compound & symmetry & case & theory & remark & change in total supercell magnetisation on introducing a vacancy [Bohr magnetons] \\
\hline
Si$_6$C$_6$H$_7$ & Cc, #9 & neutral vacant Si site (Va$_\text{Si}$) & r2SCAN & - & 0.00 \\
Ag$_3$PO$_4$ & P$\bar{4}$3n, #218 & neutral vacant O site (Va$_\text{O}$) & r2SCAN & - & 0.00 \\
InNaSe$_2$ & R$\bar{3}$m, #166 & neutral vacant In site (Va$_\text{In}$) & r²SCAN+rVV10 & - & 1 \\
SmCa$_2$NaS$_4$ & Cmmm, #65 & neutral vacant S site (Va$_\text{S}$) & r2SCAN & 4f moments left out & 0.00 \\